DFT results

| Crystal | Method | Remark | Result |
|---|---|---|---|
| trigonal Si3N4(10-10) covered by Pt3Si(10-1) | r2SCAN+rVV10 with HSE06 band edges | this method failed a lab check: a barrier's change between two metals on one substrate | Φ_Bn 4.37 eV; Φ_Bp 1.77 eV |
| HfMo2 on SiGe(001) | r2SCAN with HSE06 band edges | this method failed its lab check | Φ_Bn 0.45 eV; Φ_Bp 0.59 eV |
| Fm-3m ZrO2(111) on Fm-3m LiCl(100) | r2SCAN+rVV10 with HSE06 band edges | - | E_v(ZrO2) - E_v(LiCl) -0.03 eV; E_c(ZrO2) - E_c(LiCl) -2.92 eV |
| HfGeTe4(010)/SrO(100) stack | r2SCAN+rVV10 | - | ideal work of separation (W_sep) 0.26 J m⁻²; closest atomic contact across the interface 2.57 Å; dipole-induced potential shift at the interface 1.06 eV |